DFT results

TiSi₆C₇ (R3m, rhombohedral) by PET-OMAD-S (machine-learned potential) -> minimum optical phonon frequency ω_min at the Γ point (imaginary modes negative) 80.32 cm⁻¹, average κL at room temperature 145.9 W/m·K, 300 K lattice thermal conductivity (LTC) transverse to the c axis 193.8 W/m·K, κL along the c axis at room temperature 50.10 W/m·K, mean κ_lat of the monoisotopic crystal at room temperature 165.7 W/m·K
Rb5TlC2O6F2 (Pm) by HSE06 -> computed lowest direct bandgap 5.219 eV
Sr₂NiSi₃ (Pmm2, orthorhombic) by PBEsol -> electrical resistivity at 300 K 30.6 micro-ohm cm
Li2BeSiSe4 (I-4) by WC (remark: doubtful: it includes the strain energy of another functional's geometry) -> formation energy from the elements -0.86 eV atom⁻¹